When substitutional arsenic on the sulfur site (site 2 of 4) in NbMoS4 in P-3m1, #164 (with 12.5% arsenic) is calculated with r2SCAN+D3(BJ), the lattice constant a is 3.205 Å, the lattice constant c is 25.18 Å, the mean distance from the doped site to its 3 nearest neighbours is 2.792 Å and the change in volume per atom is 0.266 %. We ran GGA-PBE on a (110) slab of VB (vanadium monoboride) in Fm-3m, #225 (film 6.1 angstroms in thickness) and found that its mean distance to the nearest neighbour is 2.087 Å, its distance between the film's outermost nuclei is 4.687 Å and its shortest distance between two atoms is 2.031 Å. We ran LAK on ZrTa5C6 in P-3m1, #164 and found that its formation energy is -0.73 eV/atom. We ran PBEsol+D3(BJ) on the ordered Mg0.2Cd0.6Zn0.2Te(11-20) surface in R3m, #160 (film 9.0 angstroms in thickness) (remark: doubtful: it includes the strain energy of another functional's geometry) and found that its surface energy is 0.53 J/m2. When a neutral niobium vacancy in TaNb2N3 in P-6m2, #187 (24-atom host supercell) is calculated with DFT-LDA, the mean outward shift of the defect site's first shell of neighbours is 0.087 Å and the largest shift of a host atom is 0.116 Å. When ordered Sr3Mg0.5Cd0.5IrO6 in R32, #155 is calculated with DFT-LDA, the formation energy is -2.47 eV/atom. We ran DFT-LDA on substitutional iodine on the tellurium site in C2As2Te in P-3m1, #164 (1 in every 7 substituted) (remark: doubtful: it includes the strain energy of another functional's geometry) and found that its substitution energy is 0.41 eV. We ran HSE03 on a (101) film of Ni2TlS2 (about 7 Å thick) (remark: doubtful: this k-mesh is coarse for a metal) and found that its work function is 5.03 eV. We ran GGA-PBEsol on a neutral tin vacancy (4-fold site) in Sn2Si4C3Ge3 in P3m1, #156 (36-atom host supercell) and found that its density of states within about 0.4 eV of the Fermi level is 0.241 states/eV per atom. We ran vdW-DF on MoSiC2 in P3m1, #156 (remark: doubtful) and found that its density of states within about 0.2 eV of the Fermi level is 0.281 states/eV per atom. We ran GGA-PBEsol on the Ti2AlC MAX phase(10-10) surface in P6_3/mmc, #194 (film 5.3 angstroms in thickness) and found that its work function is 3.92 eV. We ran r²SCAN on BiSbTe3 in P2/m, #10 and found that its mean electron effective mass is 0.11 m_e. We ran DFT-LDA on the Cu3Au-type TiPt3(111) surface (film 13.5 angstroms in thickness) and found that its density of states within about 0.2 eV of the Fermi level is 0.416 states/eV per atom. When a neutral sulfur vacancy (next to 3 Nb) in NbWS4 in P-6m2, #187 (24-atom host supercell) is calculated with PBE+D3(BJ), the density of states within about 0.4 eV of the Fermi level is 0.281 states/eV per atom. We ran DFT-LDA on the (11-20) surface of TlYS2 in R-3m (7.9 Å film) and found that its ionization energy is 5.05 eV. When substitutional arsenic on the selenium site (site 2 of 2) in 3R-gallium selenide (1 in every 14 substituted) is calculated with r2SCAN+D3(BJ), the substitution energy is 1.53 eV. When the VFe2Al(110) surface in Fm-3m, #225 (film 4.0 angstroms in thickness) is calculated with GGA-PBEsol (remark: doubtful), the mean distance to the nearest neighbour is 2.274 Å, the distance between the film's outermost nuclei is 2.477 Å and the shortest distance between two atoms is 2.209 Å. When As substituting for Sn (next to 3 Au and 3 Cu) in Au3CuSn4 in P-3m1 (1 in 16) is calculated with GGA-PBE, the lattice constant a is 4.352 Å, the lattice constant c is 10.99 Å, the mean distance from the doped site to its 6 nearest neighbours is 2.761 Å and the change in volume per atom is -0.645 %. When the Re3Ir(100) surface in I4/mmm, #139 (film 3.9 angstroms in thickness) is calculated with GGA-PBE, the computed band gap is 0.00 eV. We ran GGA-PBE on ordered HfSi0.5Ge0.5O4 in Immm, #71 and found that its lattice constant a is 6.064 Å, its lattice constant b is 6.506 Å, its lattice constant c is 6.641 Å, its density is 7.425 g/cm³, its mean distance to the nearest neighbour is 1.893 Å and its mean distance from Hf to its 6 nearest neighbours is 2.081 Å. We ran PBE0+D3(BJ)-ATM on a film, in (110) orientation, of CsCl (cesium chloride) (approximately 14 Å thick, with F on the outermost Cl sites) and found that its computed smallest direct gap is 5.241 eV. When substitutional yttrium on the hafnium site (4-fold site) in ordered HfSn0.5Si0.5O4 in I-4m2, #119 (1 in every 4 substituted) is calculated with GGA-PBEsol, the net spin moment of the cell is 0.987 μB and the largest spin moment on one atom is 0.072 μB. We ran BLYP on a neutral silicon vacancy in fluorite-type cobalt disilicide (in the cobalt-rich limit, using a cell of 24 atoms) (remark: doubtful: it includes the strain energy of another functional's geometry) and found that its formation energy is 0.80 eV. When ZrMoN2 in P-6m2, #187 is calculated with GGA-PBEsol, the density of states within about 0.4 eV of the Fermi level is 0.410 states/eV per atom. When a neutral tellurium vacancy (site 4 of 4) in a sheet of ordered BiSbSe0.5S0.5Te2 (20-atom host supercell) is calculated with AM05 (remark: doubtful), the ionization energy is 5.34 eV. We ran r2SCANh on ordered Sn1.5Ge0.5SiN4 in Pm, #6 and found that its computed widest gap near the Fermi level is 2.426 eV and its computed gap between filled and empty levels is 2.426 eV. When a neutral mercury vacancy in ordered HgTe0.25S0.75 in P-43m, #215 (pure-element reservoirs, 32-atom supercell) is calculated with GGA-PBEsol, the formation energy is 1.79 eV. We ran r²SCAN on the ordered Sn0.25Si0.25Ge0.5(110) surface in I-42d, #122 (H-terminated 8.4 Å slab) and found that its computed smallest direct gap is 1.399 eV. We ran GGA-PBE on the Hf2TiN3(10-10) surface in P-3m1, #164 (film 8.2 angstroms in thickness) and found that its surface energy is 2.60 J/m2. When substitutional oxygen on the nitrogen site (next to 1 In and 5 Sc) in ordered Sc0.75In0.25N in P4/mmm, #123 (1 in every 16 substituted) is calculated with GGA-PBEsol, the substitution energy is -2.81 eV. When MgZn2 in Cmcm is calculated with PET-OMat-S (machine-learned potential) (remark: doubtful: the cell and its end members may not have kept one structure), the energy of mixing from Zn and Mg in the P63/mmc structure is -63.04 meV/atom. When Nb2WCN2 in Amm2, #38 is calculated with SevenNet-l3i5 (machine-learned potential), the bulk modulus is 305 GPa.